DFT results

| Compound | Symmetry | Theory | Result |
|---|---|---|---|
| film of monoclinic Cu2SnS3(010) on cubic SrTiO3(110) | - | r2SCAN+rVV10 | work of separation 1.20 J/m²; shortest distance across 2.14 Å; interface dipole 1.12 eV |
| β-strontium hafnium sulfide | - | r²SCAN | bulk modulus 79 GPa |
| film of hexagonal Hf(0001) on tetragonal BaTiO3(100) | - | r2SCAN+rVV10 | shortest distance across 2.09 Å; interface dipole 0.331 eV |
| Ir3Fe5 | Cmmm | r²SCAN | density 13.46 g/cm³; energy above competing phases 11 meV/atom; cohesive energy 5.76 eV/atom; states at Fermi level 0.30 per eV per atom |
| Im-3m Li(100) on P6322 CaTa4O11(11-22) | - | r2SCAN+rVV10 | shortest distance across 1.80 Å; interface dipole -0.918 eV |
| film of hexagonal Pt2Si3(0001) on hexagonal CuScO2(10-10) | - | r2SCAN+rVV10 | shortest distance across 1.68 Å; interface dipole 0.891 eV |
| hexagonal CaP(10-10) on top of orthorhombic CaZrO3(001) | - | r2SCAN+rVV10 with HSE06 band edges | valence offset (film less substrate) 3.87 eV; conduction offset (film less substrate) -0.740 eV |
| film of cubic Al(111) on cubic V3Si(100) | - | r2SCAN+rVV10 | work of separation 3.31 J/m²; shortest distance across 2.41 Å; contact potential 0.275 eV |